Zr12AgZn3 [P4/mmm]; r²SCAN; resistivity times mean free path along worst axis 25.4 ×10⁻¹⁶ Ω m²
Ru4Al3Ge [Pmmm]; r²SCAN; mean Bader basin volume (Ru) 19.9 Å³; mean Bader basin volume (Al) 4.9 Å³; mean Bader basin volume (Ge) 12.0 Å³
HfZrTiIn [P4/nmm]; r²SCAN; volume 20.9 Å³/atom
MgPd [P4/mmm]; r²SCAN; states at the Fermi level 0.34 per eV per atom
CaLaCu2 [P63/mmc]; r²SCAN; colour CIELAB (L*) 76; colour CIELAB (a*) 7; colour CIELAB (b*) 7; colour CIELAB (C*) 10
Gd5YN6 [C2/m]; HSE06; calculated least direct gap 0.62 eV
Rb2K3NaF6 [C2/m]; r²SCAN; field gradient Vzz (Rb) 2.62 ×10²¹ V/m²; field gradient's asymmetry (Rb) 0.07; quadrupole coupling size (Rb) 8.45 MHz; highest NQR line (Rb) 4.23 MHz; field gradient Vzz (Na) -0.54 ×10²¹ V/m²; field gradient's asymmetry (Na) 0.52
UNi2Sn [Fm-3m]; r²SCAN; absorption of a small sphere in water (400 to 700 nm) 16 μm²/μm³; absorption of a small sphere in water (700 to 1350 nm) 5.6 μm²/μm³
KLiMoO4·H2O [Pbca]; r²SCAN; quadrupole coupling size (Li) 0.050 MHz; highest NQR line (Li) 0.026 MHz; field gradient Vzz (Mo) -1.78 ×10²¹ V/m²; field gradient's asymmetry (Mo) 0.87; quadrupole coupling size (Mo) 0.949 MHz; highest NQR line (Mo) 0.256 MHz
TlCe4S8 [C2/m]; r2SCAN+rVV10; mean Bader basin volume (Tl) 32.0 Å³; mean Bader basin volume (Ce) 19.3 Å³; mean Bader basin volume (S) 34.2 Å³
SrIn2Al2 [I4/mmm]; r²SCAN; colour CIELAB (L*) 82; colour CIELAB (a*) -1; colour CIELAB (b*) -2; colour CIELAB (C*) 2
Cs2SnGeBr6 [Fm-3m]; r2SCAN+rVV10; field gradient Vzz (Cs) 0.00 ×10²¹ V/m²; field gradient Vzz (Sn) 0.00 ×10²¹ V/m²; field gradient Vzz (Ge) 0.00 ×10²¹ V/m²; field gradient Vzz (Br) 26.4 ×10²¹ V/m²; field gradient's asymmetry (Br) 0.00; quadrupole coupling size (Br) 197 MHz